First-principles data

formula; space group; system; functional; anisotropic Eliashberg Tc with the r2SCAN functional (incl. SOC correction, if any) [K]
Ti₃Ru₂RhSiP₂; Amm2; spin-orbit: if heavy; anisotropic Eliashberg theory in r²SCAN; 4.5
Nb₅As₄; I4/m; -; anisotropic Eliashberg theory in r²SCAN; 0.0
CoAl₆Si₂; P6̄2m; -; anisotropic Eliashberg theory in r²SCAN; 0.0
ScZrNb₄Cu₃; P4/nmm; spin-orbit: if heavy; anisotropic Eliashberg theory in r²SCAN; 14.0
NaLiC12; P6/mmm; spin-orbit: if heavy; anisotropic Eliashberg theory in r²SCAN; 1.1
Sc₃ZrN₃; Cm; spin-orbit: if heavy; anisotropic Eliashberg theory in r²SCAN; 5.3
Ca3ZnAl2Si3; P-62m; spin-orbit: if heavy; anisotropic Eliashberg theory in r²SCAN; 1.3
Mg3B2O2; R-3m; spin-orbit: if heavy; anisotropic Eliashberg theory in r²SCAN; 29.8
Ti₃Nb₂C₃N₂; P6₃mc; -; anisotropic Eliashberg theory in r²SCAN; 4.8
Ni₂GaGe; Fm3̄m; spin-orbit: if heavy; anisotropic Eliashberg theory in r²SCAN; 4.5
CoNiSi₄; R3̄m; spin-orbit: if heavy; anisotropic Eliashberg theory in r²SCAN; 0.0
In₃O₂; R3̄m; spin-orbit: if heavy; anisotropic Eliashberg theory in r²SCAN; 2.0